DFT results

Q: What does rev-vdW-DF2 give for tricarbonyl(1,3-cyclohexadiene)ruthenium adsorbed on Ru(0001), with a quarter layer of O in hcp hollows (2×2) (coverage 0.99 per nm², intact)?
A: The shortest bond from adsorbate Ru to surface Ru is 2.73 Å.